Simulation summary

1. (110) tetragonal HfZrMoZn surface (space group P4mm), 11.9 Å film: r²SCAN surface energy per unit area 2.01 J m-2
2. monoclinic Sr$_{4}$Ca$_{3}$Au$_{2}$ (space group C2/m): AM05 density of states within about 0.2 eV of the Fermi energy 0.846 states/eV per atom
3. rhombohedral Ca$_{3}$Mg$_{8}$La (space group R3m), neutral Mg-on-La antisite defect (Mg$_{\mathrm{La}}$), 48-atom cell, from the pure elements: SevenNet-l3i5 (machine-learned potential) formation enthalpy 0.50 eV
4. tetragonal BaSrO$_{2}$ (space group P4/mmm): SG4 calculated E$_{gap}$ 2.03 eV
5. monoclinic Ga$_{8}$PAs$_{6}$Sb (space group Pm), Se substituting for As (Se$_{\mathrm{As}}$) (site 6 of 6), 1 in 12: r²SCAN (remark: doubtful) energy of substitution 0.44 eV
6. trigonal Cd$_{6}$SeTe$_{5}$ (space group P3m1): DSH calculated largest gap near E$_{F}$ 1.291 eV, calculated energy of the lowest unoccupied state relative to the highest occupied state 1.291 eV
7. Ca2AgGaN (space group P21/m), (001) surface, 14.7 Å film: HSE work function 2.46 eV
8. (010) monoclinic InAu$_{2}$SnBi surface (space group C2/m), 8.9 Å film: GGA-PBEsol surface energy per unit area 0.59 J m-2
9. tetragonal Mg$_{2}$Au$_{4}$AgZn (space group P4/mmm): HSE density of states within about 0.4 eV of the Fermi energy 0.237 states/eV per atom
10. tetragonal Sc$_{2}$Zn$_{2}$Al (space group P4/mbm): r²SCAN (remark: doubtful) density of states within about 0.2 eV of the Fermi energy 0.573 states/eV per atom
11. Y5Sn3 (space group P63/mcm), Zn substituting for Sn, 1 in 12: HSE density of states within about 0.4 eV of the Fermi energy 0.467 states/eV per atom
12. Zn2Si3O8 (space group C2/m), H substituting for O (site 1 of 4), 1 in 24: HSE calculated largest gap near E$_{F}$ 2.885 eV, calculated energy of the lowest unoccupied state relative to the highest occupied state 1.750 eV, M$_{tot}$ per cell 1 μ_B, largest single-site spin moment (m$_{max}$) 0.071 μ_B